First-principles data

We ran r2SCAN+rVV10 on (Zn, Ta)-codoped GaN in the rocksalt structure (16.7% and 8.33% of cation sites, respectively) (zero external stress, random alloy modelled by one Ga36Zn8Ta4N48 SQS) and found that its mean Bader charge of Ga is 1.74 e, its mean Bader charge of Ta is 2.65 e, its mean Bader charge of Zn is 1.20 e and its mean Bader charge of N is -1.73 e.
When B3-type Ga0.75Sc0.25N with Lu at 16.7% cation-site occupancy (zero external stress, random alloy modelled by one Ga28Sc12Lu8N48 SQS) is calculated with r2SCAN+rVV10, the mean Bader charge of Ga is 1.61 e, the mean Bader charge of Sc is 1.87 e, the mean Bader charge of Lu is 1.91 e and the mean Bader charge of N is -1.72 e.
When Ga-doped polar orthorhombic Hf0.5Zr0.5O2 (Pca2₁) with Ga on 6.25% of cation sites and charge-compensating vacancies on 1.56% of O sites (in-plane lattice fixed to the polar phase's (111) plane at +3% biaxial strain, most stable orientation of this phase, one Hf15Zr15Ga2O63 special quasirandom structure) is calculated with r2SCAN+rVV10 (remark: the best-oriented polar phase is strongly distorted), the mean Bader charge of Ga is 2.00 e, the mean Bader charge of Hf is 2.73 e, the mean Bader charge of Zr is 2.68 e and the mean Bader charge of O is -1.35 e.
When Y-doped layered hexagonal GaN (33.3% of cation sites, layers held flat) (zero external stress, random alloy modelled by one Ga32Y16N48 SQS) is calculated with r2SCAN+rVV10, the mean Bader charge of Ga is 1.62 e, the mean Bader charge of Y is 1.99 e and the mean Bader charge of N is -1.74 e.
When a random zinc-blende GaAs0.75Sb0.25 alloy is calculated with r2SCAN, the mean Bader charge of Ga is 0.67 e, the mean Bader charge of Sb is -0.41 e and the mean Bader charge of As is -0.75 e.
When Zn-Zr co-doped wurtzite GaN with 16.7% Zn and 16.7% Zr on the cation sites (film orientation (0001), +2% biaxial strain, Ga32Zn8Zr8N48 simulation cell, one quasi-random structure) is calculated with r2SCAN+rVV10, the mean Bader charge of Ga is 1.65 e, the mean Bader charge of Zn is 1.10 e, the mean Bader charge of Zr is 2.31 e and the mean Bader charge of N is -1.67 e.
When arsenic-substituted GaN in the wurtzite structure at an anion-site concentration of 8.33% (Ga48N44As4 cell at its equilibrium lattice parameters) is calculated with r2SCAN+rVV10, the mean Bader charge of Ga is 1.59 e, the mean Bader charge of N is -1.65 e and the mean Bader charge of As is -1.05 e.
When wurtzite GaN with Be on 2.08% of the cation sites and O on 2.08% of the anion sites (stress-free, one quasi-random Ga47BeN47O cell) is calculated with r2SCAN+rVV10, the mean Bader charge of Ga is 1.67 e, the mean Bader charge of Be is 1.74 e, the mean Bader charge of N is -1.68 e and the mean Bader charge of O is -1.37 e.
When (Ca, Ta)-codoped GaN in the rocksalt structure (33.3% and 16.7% of cation sites, respectively) (zero external stress, random alloy modelled by one Ga24Ca16Ta8N48 SQS) is calculated with r2SCAN+rVV10, the mean Bader charge of Ga is 1.60 e, the mean Bader charge of Ta is 2.56 e, the mean Bader charge of Ca is 1.45 e and the mean Bader charge of N is -1.71 e.
When wurtzite GaN with Mg on 16.7% of the cation sites and Nb on 8.33% of the cation sites (stress-free, one quasi-random Ga36Mg8Nb4N48 cell) is calculated with r2SCAN+rVV10, the mean Bader charge of Ga is 1.65 e, the mean Bader charge of Mg is 1.70 e, the mean Bader charge of Nb is 2.36 e and the mean Bader charge of N is -1.72 e.
We ran r2SCAN+rVV10 on B3-type GaN with Sc at 12.5% cation-site occupancy (zero external stress, random alloy modelled by one Ga42Sc6N48 SQS) and found that its mean Bader charge of Ga is 1.64 e, its mean Bader charge of Sc is 1.89 e and its mean Bader charge of N is -1.67 e.
We ran r2SCAN+rVV10 on Al-doped layered hexagonal Ga0.75Sc0.25N (8.33% of cation sites, layers held flat) (zero external stress, random alloy modelled by one Ga32Sc12Al4N48 SQS) and found that its mean Bader charge of Ga is 1.68 e, its mean Bader charge of Al is 2.51 e, its mean Bader charge of Sc is 1.90 e and its mean Bader charge of N is -1.81 e.